## wurtzite AlN co-doped with Zn (25% of cation sites) and Si (25% of cation sites), stress-free, one quasi-random Al24Zn12Si12N48 cell, single domain
hybrid DFT (HSE06) results
remark: not checked against measurements
e33: 1.10 C/m2
e31: -0.46 C/m2
e15: -0.30 C/m2
e31,eff of a substrate-clamped thin film: -0.76 C/m2

## Y-doped wurtzite GaN with Y on 33.3% of cation sites, (0001) film at -2% biaxial strain, one quasi-random Ga32Y16N48 cell
DFT (r2SCAN) results
remark: not checked against measurements
open-circuit longitudinal sound velocity along the c axis: 6.69 km s⁻¹

## a-In-Zn-O (In:Zn = 2:1) containing an O_i defect, at a site where it rests at charge 0 as a peroxide ion, with O bonded to In at 2.26 Å, In at 2.31 Å, In at 2.34 Å, and O bonded to In at 2.22 Å, In at 2.33 Å, Zn at 2.47 Å, Fermi level at the conduction band minimum, against ½O2
HISS results
remark: a learned potential made the glass; not checked against measurements, and a related check on crystals missed; one site in one model
ΔE_f (charge 0): 0.41 eV
ΔE_f (charge -2): -1.72 eV

## AlN(0001), with NH2 on three in four of the top Al atoms and NH3 on the rest, carrying the product of N-H* + Ru(EtCp)2 → N-Ru(EtCp)* + EtCpH, reaction Ru(EtCp)* + H2 → RuH* + EtCpH, 1.00 nm² cell, gas at 10 Pa
transition-state theory on r2SCAN+rVV10 results
remark: not checked against measurements; a higher saddle may lie on the way; a structure isn't fully relaxed; the polar slab has an unscreened field; the precursor's own reaction is doubtful; the product can fall back, so it assumes a further step that takes 1 s; the reference surface relaxed to a lower form
log10 of the net rate per site in s⁻¹ at 150 °C, for this reaction in the absence of competing ones: -23.4
log10 of the net rate per site in s⁻¹ at 250 °C, for this reaction in the absence of competing ones: -21.0
log10 of the net rate per site in s⁻¹ at 350 °C, for this reaction in the absence of competing ones: -19.3
log10 of the net rate per site in s⁻¹ at 450 °C, for this reaction in the absence of competing ones: -16.6